SbSe₂ in C2/m, monoclinic, Sb vacancy
functional: DFT-HSE06
remark: further charges may be stable
(+3/+1) defect level above the top of the valence band: 0.15 eV
(+3/+1) defect level below the bottom of the conduction band: 1.06 eV
(+1/-3) defect level above the top of the valence band: 0.62 eV
(+1/-3) defect level below the bottom of the conduction band: 0.59 eV

chalcopyrite beryllium silicon nitride, O on the N site
functional: r2SCAN with HSE06 band edges
(+1/0) defect level above the top of the valence band: 4.80 eV
(+1/0) defect level below the bottom of the conduction band: 0.07 eV

luzonite-type Ga₃InP₄ in P4̄3m, cubic, Ni on the Ga site
functional: r2SCAN with HSE06 band edges
(0/-1) defect level above the top of the valence band: 0.49 eV
(0/-1) defect level below the bottom of the conduction band: 1.55 eV
(-1/-2) defect level above the top of the valence band: 1.51 eV
(-1/-2) defect level below the bottom of the conduction band: 0.53 eV

Sn₂ZnCdCu₄S₈ in P4̄2m, tetragonal, Li on the Zn site
functional: r2SCAN with HSE06 band edges
(0/-1) defect level above the top of the valence band: 0.06 eV
(0/-1) defect level below the bottom of the conduction band: 1.07 eV

Zn₃TeSe₂ in Cc, monoclinic, N on the Te site
functional: DFT-HSE06
(0/-1) defect level above the top of the valence band: 0.06 eV
(0/-1) defect level below the bottom of the conduction band: 2.21 eV

Hg₂GeO₄ in Fddd, orthorhombic, N on the O site
functional: DFT-HSE06
(+1/0) defect level above the top of the valence band: 0.51 eV
(+1/0) defect level below the bottom of the conduction band: 1.78 eV
(0/-1) defect level above the top of the valence band: 1.66 eV
(0/-1) defect level below the bottom of the conduction band: 0.63 eV

Zn4TeSe3 in P-43m, N on Te's site
functional: DFT-HSE06
(0/-1) defect level above the top of the valence band: 0.10 eV
(0/-1) defect level below the bottom of the conduction band: 2.03 eV

HgCd7Te8 in F-43m, Te on Hg's site
functional: DFT-HSE06
remark: further charges may be stable
(+2/+1) defect level above the top of the valence band: 0.24 eV
(+2/+1) defect level below the bottom of the conduction band: 1.04 eV
(+1/0) defect level above the top of the valence band: 0.36 eV
(+1/0) defect level below the bottom of the conduction band: 0.91 eV